Computed values

MgPbSSe (R3m), +1.2% uniaxial strain along [0001]
functional: PBEsol
average transverse strain: -0.388 %

silicon (Ia-3, #206), uniaxial [110] strain of +3%
functional: TM
computed band gap: 0.0 eV
expt.: unstrained Si (BC8, Ia-3): band gap 0.03 eV (direct)